Calculated properties

Within r²SCAN, barium indate [I-42m] (remark: signs depend on the cell's orientation) is found to have a piezoelectric coefficient d14 of 24.8 pC/N and a piezoelectric coefficient d36 of 23.4 pC/N.